Computed values

* C vacancy near the interface of SiO₂ on the (1-100) face of 4H-SiC, 2.0 Å into the 4H-SiC from interface 1, at a site bonded to 4 Si, Fermi level at the VBM of 4H-SiC, against graphite: r²SCAN (remark: one site in one model; the defect moves or rebonds away from this site; not checked against measurements) ΔH_f (q = +1) 3.06 eV
* W-decorated Σ5(001) twist GB in fcc-Ir, solute coverage 1.35 atoms/nm²: GGA-PBEsol (remark: the same calculation in r2SCAN missed its lab check) most negative segregation energy among the sites, from the most stable site in bulk Ir (negative = attractive) -0.21 eV
* interstitial H near the interface of pseudomorphic Ge on Si(001), d = 7.3 Å into Ge from interface 1, 2-fold Ge coordination for q = +1, 1-fold for q = -1: TASK (remark: one site in one model; a metastable level in HSE06; a charge may be bound only by the small cell; the same calculation in HSE06 missed its lab check) Fermi energy relative to the Ge VBM at which charge states +1 and 0 are equally stable 0.19 eV
* tantalum silicide (TaSi₂) (No. 180), Ir_Si center, rich limits from the elemental reference phases or the onset of spontaneous vacancy formation, neglecting secondary compound phases: RPBE on r²SCAN geometries (remark: not checked against measurements) dissolution energy of Ir from bulk Ir (Ta-rich) 0.11 eV, dissolution energy of Ir from bulk Ir (Si-rich) 0.77 eV
* Se-site-doped 2H-MoSe₂ (P63/mmc) with an atomic ratio Ge/(Se + Ge) of 2.08% (6.7×10²⁰ cm⁻³), layered bulk, neutral dopants in a periodic supercell, undoped r2SCAN+rVV10 lattice parameters, without SOC: LAK on r²SCAN+rVV10 geometries (remark: not checked against measurements; the valence band edge is ill-defined) theoretical average position of the impurity-derived gap band with respect to the valence band top 0.46 eV, theoretical lower edge of the impurity band (IB) in the bandgap relative to E_V 0.40 eV, theoretical upper edge of the in-gap impurity band relative to the VBM 0.57 eV, occupied fraction of the impurity-derived gap states 0.0 %, Ge-projected weight of the in-gap impurity band 28 %, contribution of the atoms neighboring Ge to the in-gap impurity band 26 %
* Mo(110) with a 0.5 ML p(2×1) O overlayer in threefold hollow sites, reaction MoO2Cl2 → MoO2Cl* + Cl* (dissociative adsorption), surface cell area 1.12 nm²: rev-vdW-DF2//r²SCAN+rVV10 (remark: not checked against measurements) E(product, best site found) − E(separated reactants) -2.41 eV
* C₂H₅-precovered (5.0 nm⁻²), Al-terminated RuAl(100) with adsorbed Ru(CO)₅, 1.61 nm² surface supercell: optB88-vdW//rev-vdW-DF2 (remark: a rough estimate, and no saddle) ΔE_pen of the molecule through the layer, relative to the free gas-phase molecule 0.69 eV
* monoclinic HfO₂, Sn_Hf-Zr_Hf complex, charge -1, spin 1/2, about C1 symmetry, nucleus: Zr with 7 O at 2.02 to 2.27 Å, part of the defect, 3.87 Å from the atom with the most spin: HSE06 (remark: this charge is never the stable one; the isotropic part is numerically unsure by about 3 MHz; the isotropic part lacks core polarization) isotropic ⁹¹Zr HFCC -1.31 MHz